Calculated properties

The etch step (*Ge)(*Si)GeH2 → the surface without it + GeH2(g) (GeH2 leaving; once the site has reacted with 1 H2) on H-terminated Si0.5Ge0.5(100)-(2×1) with one H per dimer atom (at the Ge that starts bonded to H at 1.53, H at 1.54, Si at 2.39 and Ge at 2.43 Å, whose 2.39 Å bond breaks, whose 2.43 Å bond breaks, 1.22 nm² cell) was studied in HSE06-D3(BJ)//r2SCAN+rVV10 (remark: r2SCAN+rVV10 missed its lab check on barriers; no saddle was found; one random arrangement of the alloy), where its activation barrier equals 4.29 eV.